DFT results

amorphous SiO2 with 4.1 OH per nm², C atom (in a molecule with no bond to the surface; bonded to 2 H, N and C; one of 3 alike) of intact adsorbed NEt3, coverage 0.69 per nm²; r²SCAN ΔSCF on r²SCAN+rVV10 geometries (remark: its lab check passed, but had no case like this; one small patch, and a learned potential made the glass; the surface is metastable, as it has a lower form; at best metastable, as a reacted form is lower); binding energy Eb of the carbon 1s level with respect to the vacuum level of the surface without adsorbates (calibrated to one measured line) 291.28 eV